[PBEsol on HSE06 geometries] α-aluminum(III) oxide, Au-for-Al substitution, charge -1, spin 1/2, about C1 symmetry, nucleus: O with 3 Al at 1.82 to 1.96 Å and 1 Au at 2.26 Å, 2.26 Å from the atom with the most spin: isotropic part of the ¹⁷O hyperfine tensor = -49.1 MHz, ¹⁷O dipolar hyperfine coupling T (A∥ = a_iso + 2T) = -18.9 MHz, ¹⁷O quadrupole coupling constant = 2.05 MHz, Voronoi atomic spin population ρ = 0.115 electrons
[r2SCAN on HSE06 geometries] hafnium(IV) oxide (space group Pca2₁), Ta-for-Hf substitution neighboring an Y-for-Hf substitution, charge -1, spin 1/2, about C1 symmetry, nucleus: O with 3 Hf at 2.13 to 2.25 Å and 1 Ta at 2.14 Å, 2.14 Å from the atom with the most spin (remark: the electron may be partly the host's own; in a test radical the isotropic part was over 25% off the all-electron value): isotropic part of the ¹⁷O hyperfine tensor = -2.71 MHz, ¹⁷O dipolar hyperfine coupling T (A∥ = a_iso + 2T) = -3.30 MHz